Computed values

[rev-vdW-DF2] RuCl(CO) on Al-terminated RuAl(100): shortest Ru–Al bond length between adsorbate and surface = 2.51 angstrom, minimum Ru-Ru bond length between adsorbate and surface = 3.06 angstrom, shortest C–Al bond length between adsorbate and surface = 2.40 angstrom, shortest Cl–Al bond length between adsorbate and surface = 2.35 angstrom, d(Ru–C) in the adsorbate = 1.84 angstrom, d(C–O) in the adsorbate = 1.18 angstrom
[RPBE ΔSCF on r2SCAN+rVV10 geometries] clean Cu(111) surface, Br atom (bonded to Ti, and to 2 Cu of the surface; one of 2 alike) of intact adsorbed TiBr4, coverage 1.14 per nm² (remark: not checked against measurements): Br 3d5/2 XPS chemical shift referenced to Br bonded to Ti in the free TiBr4 molecule after addition of the adsorbate-free surface's work function = -2.24 eV
[r2SCAN+rVV10//rev-vdW-DF2] dissociation of adsorbed SiHI2 into adsorbed SiI2 and H on the Ni/Si-terminated NiSi(111) surface (remark: not checked against measurements; the surface itself rearranges; a bond is so stretched that an adsorbate may be little more than its pieces): reaction energy E_rxn, non-interacting separate adsorbates = -0.96 eV
[ωB97M-V//ωB97X-D3(BJ)] gaseous MoH(N(CH3)2)3: multiplicity of the electronic ground state = 3
[r²SCAN] Ni substituting for Si at the coincidence interface of Si-terminated NiSi2(111) with Ti-terminated TiN(111), substituting on the most compressed Si site, one antisite atom per 0.88 nm², matched at 7:12 surface cells, rotated by 10.9°, TiN strained by -2.8% and -2.8% (remark: not checked against measurements; an idealized interface, with no sites tried inside the TiN): energy of the segregated solute minus that of the solute on a substitutional site in bulk NiSi2 = 0.44 eV
[r²SCAN] cubic diamond (C), C interstitial (C_i), in its lowest form at each charge (remark: the spin is unsure): relaxation volume in charge state 0 = 10.8 Å3, minimum dE_f/dε over defect orientations for biaxial tensile strain in the (001) plane, charge state 0 = -722 meV/%, maximum dE_f/dε over defect orientations for biaxial tensile strain in the (001) plane, charge state 0 = -191 meV/%, strain derivative of the defect formation energy for uniaxial stress along [110] (tensile strain positive), charge state 0, minimum over defect orientations = -356 meV/%, strain derivative of the defect formation energy for uniaxial stress along [110] (tensile strain positive), charge state 0, maximum over defect orientations = -94 meV/%
[r2SCAN+rVV10] SiCO glass without hydrogen (carbon content 9 at.%, represented by Si42C10O64), reaction Si-O + H2 → Si-H + H-O of one molecule with one Si-O bond, at one 1.7 Å bond picked for a low transition state, with the attacked Si bonded to 3 O and 1 C, and the leaving O to 2 Si at an angle of 125° to the bond, in the product (remark: the glass is a bond-switching model): Bader charge on Si at the site of attack = 3.00 e, Bader effective charge of the departing O atom = -1.47 e, Bader charge q of the attacking H from the incoming molecule = -0.66 e, Bader charge on the transferred H atom = 0.67 e
[B2GP-PLYP-D3(BJ)//ωB97X-D3(BJ)] gaseous ReO(NH2), name: amidooxorhenium (remark: not checked against measurements; a ground state's spin is unsure): adiabatic electron affinity EA_ad = 1.44 eV, VDE of the anion = 1.64 eV
[B2GP-PLYP-D3(BJ)//ωB97X-D3(BJ)] dissociation of SbHCl2 into SbCl2 and H in the gas phase (remark: not checked against measurements): BDE at 0 K = 2.51 eV
[transition-state theory on rev-vdW-DF2//r2SCAN+rVV10] (101)-oriented α-cristobalite SiO2 with single ≡Si–OH groups at a surface concentration of 4.9 nm⁻², HfCl4 adsorbed, 1.63 nm² cell, gas at 10 Pa (remark: not checked against measurements): log10 θ_mol,eq (fractional, non-reactive) at 250 °C = -5.8
[r2SCAN on r2SCAN+rVV10 geometries] bare Ir(111), Ru atom (in C5H5Ru; bonded to 5 C, and to 3 Ir of the surface) of the adsorbed product of the step RuCp2 → Ru(C5H5)* + C5H5*, coverage 0.98 per nm² (remark: the product may have lower forms): Bader effective charge of ruthenium in the ground state = 0.43 e, atoms-in-molecules (AIM) charge on Ru with the core vacancy present and its charge counted = 0.10 e, change in adsorbate Bader electron population from the ground state to the core-hole state (overestimates electron transfer) = 1.18
[a collision-limit estimate on r2SCAN-D4//PBE0-D3(BJ)] the gas-phase reaction Zr(OMe)4(OMe2) → Zr(OMe)4 + Me2O (remark: not checked against measurements): log₁₀ of the upper-bound high-pressure-limit rate coefficient in s⁻¹ at 200 °C = 12.3
[r2SCAN-D4//ωB97X-D3(BJ)] gaseous ScCl3(NCMe), name: (acetonitrile)trichloroscandium (remark: not checked against measurements): vertical ionization potential = 9.83 eV, IE_ad = 9.53 eV, electron affinity at the fixed neutral geometry = 0.55 eV, adiabatic electron affinity EA_ad = 1.52 eV, VDE of the anion = 2.93 eV
[ωB97X-D3(BJ)] SiCl4 + SiH4 → SiHCl3 + SiH3Cl TS (ligand exchange, gas phase), singlet path: imaginary frequency magnitude = 259 cm-1, Si-Si bond length for the extra bond linking the two reactants = 2.97 angstrom, bond order from Mayer analysis of the extra Si···Si contact between the two reacting species = 0.15, net charge of the first reactant fragment from Hirshfeld population analysis = -0.03 e
[ωB97X-D3(BJ)] gas-phase abstraction from NbF5 by atomic hydrogen to form NbF4 and HF: 298 K reaction entropy at 1 bar = 52.3 J/(mol K), ΣZPE(products) − ΣZPE(reactants) = 15.9 kJ/mol
[r²SCAN] an O vacancy with added 2 Cl near the interface of amorphous HfO2 on amorphous In2O3, 0.6 Å into the amorphous In2O3 from interface 1 (remark: one site in one model; shallow levels aren't counted; includes a wider rearrangement of the stack): stable charge state at the a-In2O3 VBM = 2 e, equilibrium defect charge in the n-type limit, E_F = E_C of amorphous In2O3 = 0.00 e
[r2SCAN ΔSCF on r2SCAN+rVV10 geometries] hydroxylated (0001) slab of wurtzite ZnO (bridging OH: 5.6 nm⁻²), surface Zn atom (bonded to 5 O; 1.2 Å below the adsorbate-free surface's top heavy atom; one of 2 alike) beside reacted H2S (split into SH (on Zn) and H (on O)), coverage 0.92 per nm² (remark: its lab check passed, but had no case like this; the slab has an unscreened polarization field; other products may be lower): screening component of the substrate-referenced zinc 2p3/2 binding-energy shift = 0.36 eV
[r²SCAN] tetragonal CuAl2 in I4/mcm, vacancy-assisted Fe migration, on Al's site, paired with a vacancy of Al: Bader charge of Fe in the lowest-energy configuration = -0.14 e, m_Fe, lowest-energy state = 2.85 μ_B, defect-induced volume change upon relaxation, lowest-energy state = -7.4 Å3, shortest Fe-Al distance in the lowest-energy state = 2.56 angstrom, shortest Fe-Cu distance in the lowest-energy state = 2.62 angstrom
[HSE] ScAl7N8 in Cm, Ru on Sc's site, an ordered alloy, with the pure elements as reservoirs (remark: a hybrid suits this metal reservoir poorly; not checked against measurements): defect formation energy E^f for a mid-gap Fermi level = 5.84 eV, favoured charge state with the Fermi energy at the middle of the band gap = 1 e, defect formation energy at the valence band maximum (q = +3) = 1.73 eV, defect formation energy at the valence band maximum (q = +2) = 2.02 eV, defect formation energy at the valence band maximum (q = +1) = 3.15 eV, defect formation energy at the valence band maximum (q = 0) = 6.24 eV
[r²SCAN] wurtzite AlN in P63mc, Y on Al's site, charge 0: mean Bader charge per atom for 4 N atoms lying 2.2 Å from the defect center = -2.27 e, Bader effective charge of an individual N atom at a distance of 2.9 Å from the defect center = -2.40 e, mean Bader charge per atom for 3 Al atoms lying 3.1 Å from the defect center = 2.40 e, mean Bader charge per atom for 7 Al atoms lying 3.2 Å from the defect center = 2.40 e, mean Bader charge per atom for 2 N atoms lying 3.6 Å from the defect center = -2.40 e, Bader effective charge of an individual Al atom at a distance of 4.9 Å from the defect center = 2.40 e
[r2SCAN with HSE06 band edges] cubic SrTiO3, N incorporated on the O sublattice (N_O) (remark: the host's gap is unsure; this method missed its lab check): (3+/2+) charge transition level above the VBM = 1.09 eV, (3+/2+) charge transition level below the CBM = 2.24 eV, (2+/−) charge transition level above the VBM = 1.53 eV, (2+/−) charge transition level below the CBM = 1.80 eV
[transition-state theory on rev-vdW-DF2//r2SCAN+rVV10] Co native oxide surface model: wurtzite CoO(0001), 5.7 OH/nm², all bridging, reaction MoCl5 → MoCl4* + Cl* at a full inhibitor layer of aniline (bound by aniline + OH* → C6H6N* + H2O; 3.6 per nm²), less one molecule per cell,, 1.40 nm² cell, gas at 10 Pa (remark: not checked against measurements; a higher saddle may lie on the way; a product has no bond to the surface, and might desorb; from a constrained structure, not a true saddle; its electronic state is in doubt; this method nearly closes the oxide's gap; with estimated vibrations): log10 of the net rate per site in s⁻¹ at 250 °C, for this reaction in the absence of competing ones = 4.1
[r2SCAN ΔSCF on r2SCAN+rVV10 geometries] clean W(110) surface, C atom (in C2H6Al; bonded to 3 H and Al) of the adsorbed product of the step AlMe3 → AlMe2* + Me*, coverage 0.88 per nm² (remark: not checked against measurements; the product may have lower forms): vacuum-referenced C 1s BE shift (adsorbate-free substrate's work function added) from the vapor-phase AlMe3 value for C with bonds to 3 H and Al = -1.28 eV, initial-state part of the C 1s shift (relative to C bonded to 3 H and Al in gaseous AlMe3, after adding the adsorbate-free surface's work function) = 0.83 eV, final-state (screening) part of the C 1s shift (relative to C bonded to 3 H and Al in gaseous AlMe3, after adding the adsorbate-free surface's work function) = -2.11 eV
[transition-state theory on rev-vdW-DF2//r2SCAN+rVV10] clean Pt(111) surface, reaction Hf(NMe2)4 → Hf(NMe2)3* + NMe2* (Hf(NMe2)4 = tetrakis(dimethylamido)hafnium) at a full inhibitor layer of aniline (bound by aniline → aniline*; 1.8 per nm²), 1.67 nm² cell, gas at 10 Pa (remark: not checked against measurements; an unconfirmed saddle; the inhibitors move aside, over an unknown barrier; with estimated vibrations): log10 of the first-order rate constant for reaction of the adsorbed species, in s⁻¹, at 250 °C = -4.4
[CCSD(T)//ωB97X-D3(BJ)] gas-phase DEA reaction e⁻ + FeBr → Fe + Br⁻ (remark: not checked against measurements; a ground state's spin is unsure): reaction threshold energy from thermochemistry at 0 K = -0.43 eV
[r2SCAN on r2SCAN+rVV10 geometries] pristine InP(110), Cl atom (bonded to In of the surface) of reacted HCl (split into Cl (on In) and H (on P)), coverage 0.68 per nm² (remark: other products may be lower): Bader effective charge of chlorine in the ground state = -0.67 e, atoms-in-molecules (AIM) charge on Cl with the core vacancy present and its charge counted = 0.04 e, change in adsorbate Bader electron population from the ground state to the core-hole state (overestimates electron transfer) = 0.29
[rev-vdW-DF2] H substituting for one Ti atom at a depth of 1.8 Å in Si-terminated C54 TiSi2(111), axes a < b < c, H sits at the side of the vacancy, whose formation is included (remark: the clean surface is partly reconstructed; metastable, as the impurity lies lower away from the site): Δz of H from the topmost clean-surface atoms (positive outward) = -0.35 angstrom, deviation of the hydrogen atom from the regular lattice position = 1.93 angstrom, closest hydrogen–silicon contact distance = 1.64 angstrom, closest hydrogen–titanium contact distance = 1.85 angstrom, Bader charge on H = -0.56 e, maximum atomic displacement d_max in the host = 0.15 angstrom
[ωB97X-D3(BJ)] complex of MoO2Br2 with atomic hydrogen that precedes the gas-phase abstraction yielding MoO2Br and HBr, doublet: Mo–Br distance (bond broken in the reaction) = 2.49 angstrom, Mayer bond order of the Mo–Br bond broken in the reaction = 0.76, H–Br distance (bond formed in the reaction) = 1.88 angstrom, Mayer bond order for the hydrogen–bromine bond established in the course of the reaction = 0.32
[r2SCAN-D4//ωB97X-D3(BJ)] the gas-phase dissociation CrBr2 → CrBr + Br (remark: not checked against measurements): BDE at 0 K = 3.24 eV
[r2SCAN-D4//PBE0-D3(BJ)] gas-phase reaction Ir(allyl)(cod) → Ir(allyl) + cod, cod: 1,5-cyclooctadiene (remark: not checked against measurements): bond strength as the dissociation enthalpy at T = 298 K = 398.2 kJ/mol
[r2SCAN+rVV10] substrate-free Hf0.5Zr0.5O2 film with a thickness of 5 cation layers, cut parallel to the (111) plane of the polar Pca21 crystal, polar axis c, Hf and Zr in alternate planes, with 1 × (O²⁻ added on the positive face and O²⁻ taken off on the negative face) per 45 Å² cell (remark: not checked against measurements; includes the effect of the field from its faces' net charge; it may have no barrier to the lower form; only metastable): surface excess energy per unit area relative to the parent crystal, averaged over both sides = 1.889 J/m2, E_rel (reference: bulk monoclinic P21/c) = 573.9 meV per cation, reaction energy per pair of charges placed on the surfaces, relative to the clean slab (negative if favourable) = 1.286 eV, ΔE above the lowest-energy configuration found for the same film = 66 meV per cation
[RPBE//rev-vdW-DF2] Ti(CH3CH(CH3)O)3(CH3C(CH3)O) adsorbed on N/Ti-terminated TiN(100) (remark: the same calculation in rev-vdW-DF2 missed its lab check): ΔE_f [Ti(s), CH4(g), H2O(g), H2(g) reference] = 7.63 eV